Ir-Pt-Ni compound IrPt₅Ni₃ in P31m, No. 157
functional: r2SCAN meta-GGA
density of states within about 0.2 eV of the Fermi energy: 0.697 states/eV per atom
spin polarization around the Fermi energy: -28.56 %
maximum local spin moment: 1.139 Bohr magnetons

cubic Mn₂NiGa
functional: DFT (PBEsol)
remark: doubtful
density of states within about 0.2 eV of the Fermi energy: 0.784 states/eV per atom
Fermi-surface average of vF: 1.981 10⁵ m/s
spin polarization around the Fermi energy: -45.98 %
maximum local spin moment: 2.852 Bohr magnetons

Zr-Nb-Mo compound Zr₂NbMo₅ in C2/m, No. 12, keeping the Ti₂NbMo₅ lattice
functional: r2SCAN meta-GGA
density of states within about 0.2 eV of the Fermi energy: 0.777 states/eV per atom

Ta-Ru compound Ta₃Ru in Fm3̄m, No. 225
functional: r2SCAN+SOC
density of states within about 0.2 eV of the Fermi energy: 0.553 states/eV per atom
Fermi-surface average of vF: 5.128 10⁵ m/s
relative energy E_rel (reference: P4/mmm structure): 78.29 meV per atom

Sn₂BiSbS₅ in R3m, No. 160
functional: SOGGA
density of states within about 0.2 eV of the Fermi energy: 0.115 states/eV per atom

LiSrZnF₆ (lithium strontium zinc fluoride) in P312, No. 149, under biaxial strain of -0.75% in the (0001) plane
functional: rSCAN
density of states within about 0.2 eV of the Fermi energy: 1.031 states/eV per atom

Y2C electride in R-3m, +0.8% biaxial strain in the (0001) plane
functional: HSE12s
density of states within about 0.2 eV of the Fermi energy: 0.623 states/eV per atom
Fermi-surface average of vF: 2.185 10⁵ m/s
E_strained − E_unstrained: 1.817 meV per atom
mean in-plane stress (negative in compression): 1.595 GPa

LaPt₂GaGe (lanthanum platinum gallium germanide) in I4mm, No. 107
functional: r2SCAN meta-GGA
density of states within about 0.2 eV of the Fermi energy: 0.676 states/eV per atom
Drude ħω_p (rms average over x, y and z): 5.080 eV
ωp (basal plane): 4.992 eV
c-axis Drude plasma frequency: 5.252 eV
⟨ρλ⟩ (orientational average): 11.19 10⁻¹⁶ Ω m²
basal-plane ρλ: 10.75 10⁻¹⁶ Ω m²

Sn₂Te₃ (tin telluride) in P3̄m1, No. 164
functional: r2SCAN+rVV10
density of states within about 0.2 eV of the Fermi energy: 0.430 states/eV per atom

gamma-Nb4N3 in I4/mmm
functional: HSE06 hybrid DFT
density of states within about 0.2 eV of the Fermi energy: 0.302 states/eV per atom

VMoP₂ (vanadium molybdenum phosphide) in Imm2, No. 44
functional: optB88-vdW
density of states within about 0.2 eV of the Fermi energy: 0.563 states/eV per atom
Fermi-surface average of vF: 3.489 10⁵ m/s

L12 Ni3Co in Pm-3m
functional: HSE06 hybrid DFT
density of states within about 0.2 eV of the Fermi energy: 0.366 states/eV per atom
spin polarization around the Fermi energy: -33.57 %
maximum local spin moment: 2.143 Bohr magnetons
measured: Ni3Co (Fm-3m): ordered moment = 1.9 μB (for Co, neutron diffraction)